Simulation summary

formula & symmetry & theory & result & expt. \\
\hline
rhombohedral Pt$_2$CsSe$_3$ & R-3m & r2SCAN & ρ$_{calc}$ 7.29 g/cc; formation energy with respect to competing phases -41 meV/atom; atomization energy per atom 4.05 eV per atom & - \\
rhombohedral Al$_2$Sc$_2$C$_3$ & R-3m & r2SCAN & ρ$_{calc}$ 3.54 g/cc; formation energy with respect to competing phases -44 meV/atom; atomization energy per atom 6.04 eV per atom & - \\
hexagonal Th$_2$La$_3$Si$_3$C & P6$_3$/mcm & r2SCAN & ρ$_{calc}$ 6.94 g/cc; atomization energy per atom 5.56 eV per atom; D(E$_F$) 0.441 per eV per atom & - \\
BaMgBiI & P-3m1 & optB88-vdW & ρ$_{calc}$ 5.13 g/cc; formation energy with respect to competing phases 43 meV/atom & - \\
monoclinic CdCuLiSiSe$_4$ & P2$_1$/c & r2SCAN+rVV10 & ρ$_{calc}$ 4.59 g/cc; formation energy with respect to competing phases 48 meV/atom; atomization energy per atom 3.50 eV per atom & - \\
tetragonal Pb$_2$Pd$_2$RuZr$_2$ & I4/mmm & r2SCAN & ρ$_{calc}$ 10.35 g/cc; formation energy with respect to competing phases 87 meV/atom; atomization energy per atom 5.00 eV per atom; D(E$_F$) 0.44 per eV per atom & - \\
monoclinic Ir$_2$La$_3$O & C2/c & r2SCAN & ρ$_{calc}$ 9.51 g/cc; formation energy with respect to competing phases 104 meV/atom; atomization energy per atom 6.29 eV per atom; D(E$_F$) 0.42 per eV per atom & - \\
monoclinic HfAgCsSe$_2$S & P2$_1$/m & r2SCAN+rVV10 & ρ$_{calc}$ 6.15 g/cc; formation energy with respect to competing phases 35 meV/atom; atomization energy per atom 4.49 eV per atom & - \\
monoclinic Ga$_2$Hf$_6$Lu$_4$N$_5$ & C2/m & PBEsol & ρ$_{calc}$ 12.33 g/cc; formation energy with respect to competing phases 28 meV/atom; D(E$_F$) 0.40 per eV per atom & - \\
orthorhombic Al$_2$InSb$_3$ & Imm2 & r2SCAN+rVV10 & ρ$_{calc}$ 4.79 g/cc; formation energy with respect to competing phases 9 meV/atom; atomization energy per atom 3.30 eV per atom & - \\
hexagonal Sn$_3$NiBa$_2$ & P-62m & r2SCAN & ρ$_{calc}$ 5.64 g/cc; formation energy with respect to competing phases 217 meV/atom; atomization energy per atom 3.51 eV per atom; D(E$_F$) 0.61 per eV per atom & - \\
orthorhombic Ru$_2$ScHo$_2$Si$_3$ & Cmcm & PBEsol & ρ$_{calc}$ 7.69 g/cc; formation energy with respect to competing phases 17 meV/atom; D(E$_F$) 0.45 per eV per atom & - \\
rhombohedral Ni$_5$O$_8$ & R-3m & r2SCAN+U+rVV10 & ρ$_{calc}$ 5.32 g/cc; formation energy with respect to competing phases 73 meV/atom & - \\
SrMgTe2 & P-3m1 & r2SCAN+rVV10 & ρ$_{calc}$ 4.87 g/cc; formation energy with respect to competing phases 67 meV/atom; atomization energy per atom 3.66 eV per atom & - \\
orthorhombic SnSr$_4$Se$_2$S$_3$ & Imm2 & r2SCAN & ρ$_{calc}$ 4.20 g/cc; formation energy with respect to competing phases 40 meV/atom; atomization energy per atom 4.44 eV per atom & - \\
orthorhombic GaCl$_2$F & Immm & r2SCAN & ρ$_{calc}$ 3.30 g/cc; formation energy with respect to competing phases 33 meV/atom; atomization energy per atom 3.39 eV per atom & - \\
Cs2PbC14Bi6 & P-6 & r2SCAN+rVV10 & ρ$_{calc}$ 5.97 g/cc; formation energy with respect to competing phases 56 meV/atom; atomization energy per atom 5.61 eV per atom; D(E$_F$) 0.26 per eV per atom & - \\
tetragonal Sr$_4$NaSiS$_4$ & I-4 & r2SCAN & ρ$_{calc}$ 3.24 g/cc; formation energy with respect to competing phases 53 meV/atom; atomization energy per atom 4.41 eV per atom & - \\
trigonal ThPt$_2$O$_6$ & P-31m & r2SCAN & ρ$_{calc}$ 10.05 g/cc; formation energy with respect to competing phases 53 meV/atom; atomization energy per atom 5.58 eV per atom & - \\
monoclinic MoSr$_{24}$Si$_7$O$_8$ & Pm & r2SCAN+rVV10 & ρ$_{calc}$ 4.07 g/cc; formation energy with respect to competing phases 91 meV/atom; atomization energy per atom 4.13 eV per atom & - \\
rhombohedral AlAu$_2$O$_2$ & R-3m & r2SCAN & ρ$_{calc}$ 12.41 g/cc; atomization energy per atom 4.71 eV per atom; D(E$_F$) 0.10 per eV per atom & - \\
orthorhombic Fe$_8$NiTe$_8$ & Cmm2 & r2SCAN & ρ$_{calc}$ 6.41 g/cc; formation energy with respect to competing phases 30 meV/atom; atomization energy per atom 3.65 eV per atom; D(E$_F$) 0.31 per eV per atom & - \\
RaZn7Sc15GaO32 & Cm & r2SCANh & ρ$_{calc}$ 4.74 g/cc; formation energy with respect to competing phases 76 meV/atom & - \\
monoclinic Ga$_2$CuLi$_4$SbS$_8$ & Pc & r2SCAN+rVV10 & ρ$_{calc}$ 3.16 g/cc; formation energy with respect to competing phases 21 meV/atom; atomization energy per atom 3.71 eV per atom & - \\
triclinic Bi$_7$As$_9$O$_{24}$ & P1 & r2SCAN & ρ$_{calc}$ 6.61 g/cc; formation energy with respect to competing phases 5 meV/atom & - \\
rhombohedral HfLi$_2$Cl$_6$ & R-3 & r2SCAN+D4 & ρ$_{calc}$ 3.29 g/cc; formation energy with respect to competing phases -31 meV/atom & - \\
ZnInSbO5 & Cmc2_1, #36 & r2SCAN & ρ$_{calc}$ 6.03 g/cc; formation energy with respect to competing phases 74 meV/atom; atomization energy per atom 4.20 eV per atom & - \\
monoclinic TiLiSiN$_3$ & Cc & r2SCAN & ρ$_{calc}$ 3.17 g/cc; formation energy with respect to competing phases 107 meV/atom; atomization energy per atom 5.58 eV per atom & - \\
monoclinic Be$_2$Zn$_2$SeS$_3$ & P2$_1$ & r2SCAN+rVV10 & ρ$_{calc}$ 3.88 g/cc; formation energy with respect to competing phases 39 meV/atom; atomization energy per atom 3.91 eV per atom & - \\
cubic Ir$_3$Mn & Pm-3m & r2SCAN & ρ$_{calc}$ 18.83 g/cc; atomization energy per atom 6.37 eV per atom; D(E$_F$) 0.95 per eV per atom & - \\
o-Zr$_3$N$_4$ & - & r2SCAN & ρ$_{calc}$ 6.62 g/cc; formation energy with respect to competing phases 70 meV/atom; atomization energy per atom 6.91 eV per atom & Zr3N4 (cubic (c-Zr3N4), I-43d): density 7.15 g/cm³ \\
Tl2Cr2O7 & R3m & r2SCAN & ρ$_{calc}$ 8.30 g/cc; formation energy with respect to competing phases 143 meV/atom; atomization energy per atom 4.31 eV per atom; D(E$_F$) 0.26 per eV per atom & Tl2Cr2O7 (P-1): density 5.5 g/cm³ \\